Computed values

Cl-for-Ti substitution at the (131) twin interface in TiSi2 with the C54 structure, substituting on the most open Ti site, one solute atom per 0.73 nm², with a the shortest axis and c the longest | r2SCAN (remark: not checked against measurements; the solute relaxes over 1 Å off that site) | energy change on moving the solute from a substitutional site in bulk TiSi2 to the segregation site -0.76 eV